compound; case; method; remark; preferred charge state for a Fermi level at the valence band top of amorphous La₂O₃ [e]; most stable charge state when EF lies at the CBM of a-La₂O₃ [e]
defect complex of an oxygen vacancy and an added sulfur atom near the a-La₂O₃/a-SiO₂ heterointerface; d_int = 1.8 Å (in a-La₂O₃, from interface #1); TASK; "one site in one model; shallow levels aren't counted; the passivant doesn't stay bonded at the defect; the defect moves or rebonds away from this site; includes a wider rearrangement of the stack; a more oxidized form may be more stable; its depth differs with its charge; a broken-symmetry spin state"; 6; -2